formula, system, method, result
otherwise H-covered Si(001)-2×1, "reaction SiCl3* + H* → SiCl2* + HCl(g) (elimination from an adsorbed fragment; the group's Cl leaves with the other site's H, and its Si atom bonds to that site) at the two atoms of one dimer (Si-SiCl3 and Si-H), 2.36 nm² cell", r2SCAN+rVV10, zero-point correction to the activation barrier -0.10 eV; zero-point correction to the reaction energy (to the separated products) -0.07 eV
α-cristobalite SiO2(101) surface with 4.9 single silanols/nm², "etch step (*O)3SiCl + H2O(g) → (*O)3Si(OH) + HCl(g) (H2O replacing Cl), 1.63 nm² surface cell", r2SCAN+rVV10, zero-point correction to the activation barrier (from the adsorbed state) -0.03 eV; zero-point correction to the transition-state energy (relative to the separated reactants) 0.08 eV; zero-point correction to the adsorption energy before reaction 0.11 eV; zero-point correction to the reaction energy (from the separated reactants to the separated products) -0.04 eV